Computed values

[WC] Cu2InAlO4 (C2/m), (010) face, slab thickness = 7.7 Å: E_vac − E_CBM = 4.50 eV
[PBE+D3] cristobalite-type BAsO4 (I-4), (100) face, slab thickness = 9.0 Å: E_vac − E_CBM = 5.56 eV
[HSE06@PBE] Bi6Se2STe6, sheet: E_vac − E_CBM = 4.29 eV
[PBE+SOC] MoSeTe (P-3m1), isolated sheet, 3-layer-thick film (remark: doubtful): E_vac − E_CBM = 3.67 eV
[optB86b-vdW] zinc-blende SiGe (F-43m), (110) surface, 9.9 Å film, hydrogen-capped: E_vac − E_CBM = 3.56 eV
[rVV10] WSSe (R3m), sheet, 1 layer (remark: doubtful): E_vac − E_CBM = 3.38 eV
[GGA-PBE] InGa2As2Sb (P3m1), (11-20) face, slab thickness = 6.4 Å: E_vac − E_CBM = 4.49 eV
[HSE06@PBE] Te8Se (C2), (100) face, slab thickness = 14.8 Å: E_vac − E_CBM = 3.99 eV